Simulation summary

Calculations on an O atom (neighbours Ga at 1.83 Å (which has 5 O), In at 2.08 Å (6 O), In at 2.25 Å (6 O)) in glassy InGaZnO4 (pristine, quenched model 3, 1 eV broadening, energies calibrated against the measured ZnO peak) with r2SCAN with a full core hole (remark: such values missed their lab check; a learned potential made the glass) yield an O K-edge onset energy (σ = 0.25 Mb) of 531.27 eV, a center of gravity of the O K-edge absorption from 528 to 548 eV of 538.65 eV, an E_peak (O K-edge XAS, peak 1 of 3) of 533.9 eV, an E_peak (O K-edge XAS, 2nd of 3 peaks) of 540.1 eV and an O K-edge absorption peak energy (3rd of 3 peaks) of 542.7 eV. With LAK with a full core hole on r2SCAN geometries, we obtain for an O atom (neighbours In at 2.15 Å (which has 5 O), In at 2.15 Å (5 O), In at 2.18 Å (5 O), In at 2.41 Å (5 O)) in glassy In2O3 (pristine, quenched model 2, 1 eV broadening, energies calibrated against the measured ZnO peak) (remark: such values missed their lab check; a learned potential made the glass) an O K-edge onset energy (σ = 0.25 Mb) of 531.18 eV, a center of gravity of the O K-edge absorption from 528 to 548 eV of 538.52 eV, an E_peak (O K-edge XAS, peak 1 of 3) of 532.8 eV, an E_peak (O K-edge XAS, 2nd of 3 peaks) of 537.9 eV and an O K-edge absorption peak energy (3rd of 3 peaks) of 544.4 eV. Calculations on an O atom (neighbours Ga at 1.84 Å (which has 4 O), Ga at 1.90 Å (5 O), Ga at 1.91 Å (3 O); 3.06 Å from the defect) at an O vacancy (charge 0; the missing O was bonded to 3 Ga; nearest metals Ga at 1.5 Å, Ga at 1.7 Å, Ga at 2.2 Å, Ga at 3.3 Å and Ga at 3.5 Å) in glassy Ga2O3 (smeared by 1 eV, energy axis anchored to the peak position measured for ZnO) with LAK with a full core hole on r2SCAN geometries (remark: such values missed their lab check; a learned potential made the glass) yield an O K-edge onset energy (σ = 0.25 Mb) of 532.74 eV, a center of gravity of the O K-edge absorption from 528 to 548 eV of 539.05 eV, an E_peak (O K-edge XAS, peak 1 of 4) of 534.7 eV, an E_peak (O K-edge XAS, 2nd of 4 peaks) of 538.7 eV, an O K-edge absorption peak energy (3rd of 4 peaks) of 543.6 eV and a 4th peak energy in O K-XANES (of 4 peaks) of 546.9 eV. Calculations on an O atom (neighbours Zn at 1.93 Å (which has 4 O), Zn at 1.94 Å (4 O), Zn at 2.05 Å (4 O), In at 2.26 Å (5 O)) in amorphous In-Zn oxide (In:Zn = 1:3) (defect-free, quenched sample 1, 1 eV broadening, energy scale calibrated to ZnO's measured peak) with LAK with a full core hole on r2SCAN geometries (remark: such values missed their lab check; a learned potential made the glass) yield an O K-edge onset energy (σ = 0.25 Mb) of 531.84 eV, a center of gravity of the O K-edge absorption from 528 to 548 eV of 538.85 eV, an E_peak (O K-edge XAS, peak 1 of 4) of 535.7 eV, an E_peak (O K-edge XAS, 2nd of 4 peaks) of 537.3 eV, an O K-edge absorption peak energy (3rd of 4 peaks) of 541.8 eV and a 4th peak energy in O K-XANES (of 4 peaks) of 545.7 eV. Calculations on the mean spectrum of 8 random O atoms in amorphous multicomponent oxide with In, Ga and Zn cations in a mole ratio of 2:1:1 (pristine, quenched model 2, 1 eV broadening, energies calibrated against the measured ZnO peak) with r2SCAN with a full core hole (remark: such values missed their lab check; a learned potential made the glass) yield an O K-edge onset energy (σ = 0.25 Mb) of 531.75 eV, a center of gravity of the O K-edge absorption from 528 to 548 eV of 538.54 eV, an E_peak (O K-edge XAS, peak 1 of 2) of 533.8 eV and an E_peak (O K-edge XAS, 2nd of 2 peaks) of 537.5 eV. Calculations on an O atom (neighbours Ga at 1.86 Å (which has 4 O), Zn at 1.97 Å (4 O), In at 2.06 Å (5 O)) in amorphous multicomponent oxide with In, Ga and Zn cations in a mole ratio of 1:1:4 (pristine, quenched model 1, 1 eV broadening, energies calibrated against the measured ZnO peak) with LAK with a full core hole on r2SCAN geometries (remark: such values missed their lab check; a learned potential made the glass) yield an O K-edge onset energy (σ = 0.25 Mb) of 531.94 eV, a center of gravity of the O K-edge absorption from 528 to 548 eV of 538.40 eV, an E_peak (O K-edge XAS, peak 1 of 3) of 534.6 eV, an E_peak (O K-edge XAS, 2nd of 3 peaks) of 537.5 eV and an O K-edge absorption peak energy (3rd of 3 peaks) of 543.7 eV. Calculations on an O atom (neighbours Zn at 1.99 Å (which has 4 O), In at 2.14 Å (6 O), In at 2.23 Å (6 O), In at 2.35 Å (6 O)) in amorphous In-Ga-Zn oxide (In:Ga:Zn = 3:1:1) (defect-free, quenched sample 2, 1 eV broadening, energy scale calibrated to ZnO's measured peak) with r2SCAN with a full core hole (remark: such values missed their lab check; a learned potential made the glass) yield an O K-edge onset energy (σ = 0.25 Mb) of 531.74 eV, a center of gravity of the O K-edge absorption from 528 to 548 eV of 538.21 eV, an E_peak (O K-edge XAS, peak 1 of 3) of 533.4 eV, an E_peak (O K-edge XAS, 2nd of 3 peaks) of 537.2 eV and an O K-edge absorption peak energy (3rd of 3 peaks) of 539.7 eV. Calculations on an O atom (neighbours Ga at 1.83 Å (which has 4 O), Ga at 1.89 Å (4 O), Zn at 2.01 Å (4 O)) in amorphous multicomponent oxide with In, Ga and Zn cations in a mole ratio of 1:3:2 (pristine, quenched model 4, 1 eV broadening, energies calibrated against the measured ZnO peak) with r2SCAN with a full core hole (remark: such values missed their lab check; a learned potential made the glass) yield an O K-edge onset energy (σ = 0.25 Mb) of 532.64 eV, a center of gravity of the O K-edge absorption from 528 to 548 eV of 538.62 eV, an E_peak (O K-edge XAS, peak 1 of 2) of 534.6 eV and an E_peak (O K-edge XAS, 2nd of 2 peaks) of 536.7 eV. With r2SCAN with a full core hole, we obtain for an O atom (neighbours In at 2.11 Å (which has 6 O), In at 2.17 Å (6 O), In at 2.19 Å (5 O), Zn at 2.23 Å (5 O)) in amorphous multicomponent oxide with In, Ga and Zn cations in a mole ratio of 3:1:2 (pristine, quenched model 3, 1 eV broadening, energies calibrated against the measured ZnO peak) (remark: such values missed their lab check; a learned potential made the glass) an O K-edge onset energy (σ = 0.25 Mb) of 531.30 eV, a center of gravity of the O K-edge absorption from 528 to 548 eV of 538.23 eV, an E_peak (O K-edge XAS, peak 1 of 4) of 533.3 eV, an E_peak (O K-edge XAS, 2nd of 4 peaks) of 535.8 eV, an O K-edge absorption peak energy (3rd of 4 peaks) of 537.7 eV and a 4th peak energy in O K-XANES (of 4 peaks) of 540.4 eV. With r2SCAN with half a core hole, we obtain for the mean spectrum of 8 random O atoms in amorphous multicomponent oxide with In, Ga and Zn cations in a mole ratio of 2:1:2 (pristine, quenched model 2, 1 eV broadening, energies calibrated against the measured ZnO peak) (remark: such values missed their lab check; a learned potential made the glass) an O K-edge onset energy (σ = 0.25 Mb) of 531.56 eV, a center of gravity of the O K-edge absorption from 528 to 548 eV of 538.64 eV, an E_peak (O K-edge XAS, peak 1 of 3) of 534.1 eV, an E_peak (O K-edge XAS, 2nd of 3 peaks) of 537.0 eV and an O K-edge absorption peak energy (3rd of 3 peaks) of 539.7 eV. With r2SCAN with half a core hole, we obtain for an O atom (neighbours Ga at 1.94 Å (which has 5 O), Zn at 1.96 Å (4 O), In at 2.21 Å (6 O), In at 2.25 Å (5 O); 2.45 Å from the defect) at an O vacancy (charge 0; the missing O was bonded to 3 In and 1 Zn; nearest metals In at 1.9 Å, In at 2.2 Å, Zn at 2.3 Å, In at 2.3 Å and Zn at 3.2 Å) in amorphous multicomponent oxide with In, Ga and Zn cations in a mole ratio of 4:2:3 (smeared by 1 eV, energy axis anchored to the peak position measured for ZnO) (remark: such values missed their lab check; a learned potential made the glass; it may ionize in a larger cell) an O K-edge onset energy (σ = 0.25 Mb) of 531.61 eV, a center of gravity of the O K-edge absorption from 528 to 548 eV of 539.03 eV, an E_peak (O K-edge XAS, peak 1 of 5) of 533.7 eV, an E_peak (O K-edge XAS, 2nd of 5 peaks) of 539.5 eV, an O K-edge absorption peak energy (3rd of 5 peaks) of 541.5 eV and a 4th peak energy in O K-XANES (of 5 peaks) of 543.9 eV. With LAK with a full core hole on r2SCAN geometries, we obtain for an O atom (neighbours In at 2.18 Å (which has 6 O), In at 2.21 Å (6 O), In at 2.28 Å (7 O), In at 2.30 Å (6 O)) in amorphous In-Ga mixed oxide with a molar In-to-Ga ratio of 1:1 (pristine, quenched model 4, 1 eV broadening, energies calibrated against the measured ZnO peak) (remark: such values missed their lab check; a learned potential made the glass) an O K-edge onset energy (σ = 0.25 Mb) of 531.48 eV, a center of gravity of the O K-edge absorption from 528 to 548 eV of 537.81 eV, an E_peak (O K-edge XAS, peak 1 of 3) of 533.0 eV, an E_peak (O K-edge XAS, 2nd of 3 peaks) of 537.9 eV and an O K-edge absorption peak energy (3rd of 3 peaks) of 547.1 eV.